NaFeO2 (sodium iron oxide) in C2/m, -2% [001] uniaxial strain by PBEsol -> first-shell Na bond distance (max.) 2.348 Å, average transverse strain 0.364 %
Na4SnO4 (sodium tin oxide) in P-1, -3% [001] uniaxial strain by PBEsol -> first-shell Na bond distance (max.) 2.631 Å, average transverse strain 0.967 %
Na2ZnBr4 (sodium zinc bromide) in Pnma, ε_biax = +0.8% in the (001) plane by PBEsol -> first-shell Na bond distance (max.) 3.010 Å, εzz (z normal to the (001) plane) -0.592 %
Na2HgGeO4 in Pmm2, at 3 GPa by PBEsol -> first-shell Na bond distance (max.) 2.364 Å, relative volume change -2.668 %